First-principles data

GGA-PBEsol predicts that NiSn (P63/mmc) (-1.5% uniaxial strain along [0001]) has a frequency of the lowest Γ-point optical mode (negative values denote imaginary frequencies) of 139.5 cm⁻¹. GGA-PBEsol gives ordered AlP$_{0.6}$Sb$_{0.4}$ (R3m, rhombohedral) (-4.5% (10-10) biaxial strain) a frequency of the lowest Γ-point optical mode (negative values denote imaginary frequencies) of 29.34 cm⁻¹. GGA-PBEsol gives MnNi$_{2}$CuN (P4/mmm, tetragonal) (remark: not the ground state) a magnetic moment per atom of 0.67 μB/atom. GGA-PBEsol predicts that LiBa$_{4}$B$_{3}$N$_{6}$ (Im-3m, cubic) has a frequency of the lowest Γ-point optical mode (negative values denote imaginary frequencies) of -152.7 cm⁻¹, an average high-frequency dielectric constant of 4.532, a polarization-averaged long-wavelength refractive index of 2.129 and a n$_{e}$ − n$_{o}$ of 0.000.